{"formula": "LaCuGe2Si", "sg": "I4mm", "xc": "MACE-MPA-0 (machine-learned potential)", "remark": "without LO-TO splitting", "highest phonon wavenumber at q = 0 (without LO–TO splitting) [cm⁻¹]": 290}